crystal & method & energy of formation [eV per atom] \\
\hline
zircon-type neodymium chromate(V) & r2SCAN+U & -2.75 \\